First-principles data

La3CoSi3I [R3m] | r²SCAN | mean atomic volume 24.9 Å³ per atom
CaAl4O7 [C2/c] | r²SCAN | magnetic moment 0.00 μ_B/atom